Computed values

- intermetallic TiV₄Mo in F4̄3m, no. 216: PBEsol volume 14 Å³ per atom
- ordered Ga₀.₅Al₀.₅N in P3m1, no. 156, -1% biaxial strain in the (0001) plane: PBE mean electron effective mass 0.28 electron masses